Computed values

GGA-PBEsol predicts that trigonal Sn2PdAu [P3m1] has a N(E) within ~0.4 eV of EF of 0.376 states/eV per atom.
GGA-PBE gives rhombohedral Al8C3N4 [R-3m] (under 5 GPa) a N(E) within ~0.4 eV of EF of 0.095 states/eV per atom.